## tetragonal Ti4Nb3Al9 [P4/mmm, no. 123], -1% biaxial strain in the (001) plane
revTPSS results
remark: doubtful
energy relative to the unstrained cell: 2.679 meV/atom